freestanding Hf0.5Zr0.5O2 membrane with (001) faces and 6 cation layers, derived from the tetragonal P42/nmc polymorph, indexed on a 3.6 × 3.6 × 5.2 Å cell, Hf and Zr in alternate planes, at +1.5% biaxial strain, bare, held to its symmetry by r2SCAN+rVV10 (remark: not checked against measurements; keeps its phase only while its symmetry is held; the k-mesh can miss a band edge) => mean IE of the two faces 7.42 eV, electron affinity χ (two-surface average) 3.48 eV, theoretical energy band gap (counting any surface states) 3.94 eV